DFT results

Q: What does MS0 give for cubic RuRhP (space group F$\bar{4}$3m, cubic)?
A: The mean atomic volume is 13.8 Å³ per atom.

Q: What does PET-OMat-S (machine-learned potential) give for CuHg2GaTeS3 (space group Cm)?
A: The mean atomic volume is 25.0 Å³ per atom.

Task: estimate the PBEsol result for monoclinic ZrGe$_2$O$_6$ (space group Cm, monoclinic) (remark: doubtful).
Answer: hole conductivity effective mass (directional harmonic mean) 2.748 m_0

Q: What does B1WC give for trigonal MgCO$_3$ (space group P321, trigonal) (uniaxially strained by +2% along [0001])?
A: The theoretical E$_g$ is 6.53 eV.

Q: What does PBEsol give for AgSbF6 (space group R-3) (remark: without LO-TO splitting)?
A: The top zone-centre optical mode is 593 1/cm.

Q: What does LDA+U give for orthorhombic TiGeO$_4$ (space group Cmmm, orthorhombic)?
A: The theoretical lowest direct bandgap is 1.331 eV.

Task: estimate the HSE06 result for orthorhombic InAl$_3$P$_3$Sb (space group Pmm2, orthorhombic) (biaxial ε$_∥$ = +3%, (001) plane).
Answer: lowest optical phonon frequency at Γ (imaginary shown as negative) 69.49 1/cm

Q: What does PBEsol give for hexagonal AlIn$_2$P$_3$ (space group P6$_3$22, hexagonal)?
A: The formation enthalpy is -0.05 eV per atom.

Q: What does PBEsol give for tetragonal TiIrGeSi (space group P4mm, tetragonal)?
A: The mean atomic volume is 14.2 Å³ per atom.

Q: What does EAM (force field) give for gamma-TiAl (space group P4/mmm) (remark: without LO-TO splitting)?
A: The top zone-centre optical mode is 411 1/cm.

Task: estimate the rVV10 result for solid hydrogen peroxide (HO) (space group P4$_1$2$_1$2, tetragonal) (at 2 GPa) (remark: without LO-TO splitting).
Answer: top zone-centre optical mode 3158 1/cm

Task: estimate the PBEsol result for tetragonal LiAgGa$_2$Se$_4$ (space group I$\bar{4}$, tetragonal) (remark: doubtful).
Answer: relative permittivity ε$_r$ (electronic contribution, averaged over directions) 7.510 and long-wavelength index of refraction (isotropic average) 2.740